Computed values

Formula  System  Functional  Remark  Result
aqueous cleavage of the Si-H bond of Si(SiH3)(PH2)(OH)-H (a cluster model of silicon with phosphorus) by F⁻  associative attack at 1 molar etchant, with 3 more water molecules included explicitly  ωB97M-V/SMD//B3LYP-D4  this method missed its lab check; no saddle was found, so a constrained structure stands in for it  ΔE(TS2, Si–H cleavage) relative to separated reactants 24.5 kJ mol⁻¹
the aqueous cleavage of the Ti-N bond of Ti(OOH)(OH)2-NHTi(OH)3 (a cluster model of titanium nitride in peroxide) by HF with H3O⁺  3 further explicit waters, etchant at 1 mol/L, its parts already together, a path on which the metal first binds the new group  ωB97M-V/SMD//B3LYP-D4  this method missed its lab check; no saddle was found, so a constrained structure stands in for it; includes the metal's uptake of water; the metal may hold too few waters; forms with a further bridge, which can be much lower, were left out  ΔE(TS2, Ti–N cleavage) relative to separated reactants -90.8 kJ mol⁻¹
aqueous oxidation of the Si-C bond of Si(OH)3-CH2SiH3 (a cluster model of SiC or SiCO) by peracetic acid  with 3 extra water molecules treated explicitly, 1 mol L⁻¹ etchant, oxidation via a multistep mechanism  ωB97M-V/SMD//B3LYP-D4  this method missed its lab check; probably too high, as this functional overestimates saddles with a long O-O bond  electronic energy of the second transition state relative to the separated reactants (C-O forms, Si-C breaks, O-O breaks and 3 H transfers) 89.2 kJ/mol
the aqueous cleavage of the Ge-S bond of GeH2(OH)-SGeH3 (a cluster model of GeS2) by OH⁻  3 further explicit waters, etchant at 1 mol/L, associative path  ωB97M-V/SMD//B3LYP-D4  this method missed its lab check; no saddle was found, so a constrained structure stands in for it  ΔE(TS2, Ge–S cleavage) relative to separated reactants -31.0 kJ mol⁻¹
the aqueous cleavage of the Si-Si bond of SiH(GeH3)2-SiH3 (a cluster model of SiGe) by HF2⁻  3 further explicit waters, etchant at 1 mol/L, associative path  ωB97M-V/SMD//B3LYP-D4  this method missed its lab check; no saddle was found, so a constrained structure stands in for it  relative electronic energy of TS2 (Si–Si scission, separated reactants = 0) 62.4 kJ mol⁻¹
the aqueous cleavage of the Si-Br bond of Si(SiH3)3-Br (a cluster model of silicon after a halogen's etch) by HF  3 further explicit waters, etchant at 1 mol/L, associative path  ωB97M-V/SMD//B3LYP-D4  this method missed its lab check; no saddle was found, so a constrained structure stands in for it  ΔE(TS2, Si–Br cleavage) relative to separated reactants -15.5 kJ mol⁻¹
SiH2F-H + HO2⁻ reaction (Si–H oxidation in water)  with 3 extra water molecules treated explicitly, 1 mol L⁻¹ etchant, oxidation via a multistep mechanism  ωB97M-V/SMD//B3LYP-D4  this method missed its lab check; probably too high, as this functional overestimates saddles with a long O-O bond  electronic energy of the second transition state relative to the separated reactants (H-O forms, Si-H breaks, O-O breaks and H transfer) -10.6 kJ/mol
aqueous cleavage of the Si-B bond of SiH2(OH)-BH3⁻ (a cluster model of boron-doped silicon) by HF  microsolvated by 3 additional H2O, c(etchant) = 1 mol/L, direct path without an adduct  ωB97M-V/SMD//B3LYP-D4  this method missed its lab check; no saddle was found, so a constrained structure stands in for it  electronic energy of the second transition state relative to the separated reactants (Si-F forms and Si-B breaks) -10.2 kJ/mol
the aqueous oxidation of the In-P bond of InCl2(H2O)-PH2 (a cluster model of InP) by Br2  3 further explicit waters, etchant at 1 mol/L, multistep oxidation  ωB97M-V/SMD//B3LYP-D4  this method missed its lab check; the vibrations don't confirm a saddle; includes the metal's uptake of water; the metal may hold too few waters  ΔE(TS2, In–P cleavage) relative to separated reactants -229.5 kJ mol⁻¹
aqueous cleavage of the Si-Si bond of SiH(OSiH3)2-SiH3 (a cluster model of silicon's native oxide) by F⁻  associative attack at 1 molar etchant, with 3 more water molecules included explicitly  ωB97M-V/SMD//B3LYP-D4  this method missed its lab check; no saddle was found, so a constrained structure stands in for it  relative electronic energy of TS2 (Si–Si scission, separated reactants = 0) -23.0 kJ mol⁻¹
Si–O bond scission by the HF2⁻ ion in water for the SiH2(OH)–OSiH3 cluster model of hydrogen silsesquioxane (HSQ)  associative attack at 1 molar etchant, with 3 more water molecules included explicitly  ωB97M-V/SMD//B3LYP-D4  this method missed its lab check; no saddle was found, so a constrained structure stands in for it  ΔE(TS2, Si–O cleavage + H transfer) vs. separated reactants -18.1 kJ mol⁻¹
aqueous oxidation of the Si-Si bond of SiF-Si at a corner of a ten-atom cage cut from silicon and capped with H, as on a (111) face (a cluster model of silicon) by HO2⁻  with 3 extra water molecules treated explicitly, 1 mol L⁻¹ etchant, oxidation via a multistep mechanism  ωB97M-V/SMD//B3LYP-D4  this method missed its lab check; no saddle was found, so a constrained structure stands in for it  relative electronic energy of TS2 (Si–Si scission, separated reactants = 0) -55.3 kJ mol⁻¹
oxidation of the SiGe model compound SiH2(GeH3)–H at the Si–H bond with HO2⁻ in aqueous solution  with 3 extra water molecules treated explicitly, 1 mol L⁻¹ etchant, oxidation via a multistep mechanism  ωB97M-V/SMD//B3LYP-D4  this method missed its lab check; probably too high, as this functional overestimates saddles with a long O-O bond  electronic energy of the second transition state relative to the separated reactants (H-O forms, Si-H breaks, O-O breaks and H transfer) 35.7 kJ/mol
aqueous-phase hydrolysis of the In-Sb linkage by H3O⁺ in the InCl2(H2O)-SbH2 cluster representing InSb  hydrolytic pathway, 1 M etchant, 3 added explicit waters  ωB97M-V/SMD//B3LYP-D4  this method missed its lab check; no saddle was found, so a constrained structure stands in for it; includes the metal's uptake of water; the metal may hold too few waters  ΔE(TS2, In–Sb cleavage) relative to separated reactants -11.0 kJ mol⁻¹
Si–Cl bond-breaking reaction of SiCl(OH)2-Cl with water in the aqueous phase  +3 explicit H2O, pure H2O, associative  ωB97M-V/SMD//B3LYP-D4  this method missed its lab check; a structure keeps a stray imaginary mode  ΔE(TS2, Si–Cl cleavage + H transfer) vs. separated reactants -25.6 kJ mol⁻¹
aqueous cleavage of the Si-O bond of Si(OH)2-O in the ring Si(OH)2O(Si(OH)2O) (a cluster model of strained SiO2) by acid hydrolysis with H3O⁺  associative attack at 1 molar etchant, with 3 more water molecules included explicitly  ωB97M-V/SMD//B3LYP-D4  this method missed its lab check; the vibrations don't confirm a saddle; probably too high, as the hydronium must stay beside the bond  TS2 electronic energy referenced to the free reactants (Si-O bond-breaking step involving 2 H transfers) -22.6 kJ mol⁻¹
oxidation of the Ge–H bond in the Ge cluster model Ge(GeH3)2F-H by peracetic acid in aqueous solution  with 3 extra water molecules treated explicitly, 1 mol L⁻¹ etchant, oxidation via a multistep mechanism  ωB97M-V/SMD//B3LYP-D4  this method missed its lab check; probably too high, as this functional overestimates saddles with a long O-O bond  electronic energy of the second transition state relative to the separated reactants (Ge-O forms, H-O forms, Ge-H breaks, Ge-O breaks and O-O breaks) 75.2 kJ/mol